| Formula | Space group | Case | Theory | E_vac − EF [eV] |
|---|---|---|---|---|
| MnRhNiGa | F-43m, no. 216 | (110) facet, 6.2 Å film | r2SCAN+rVV10 | 4.63 |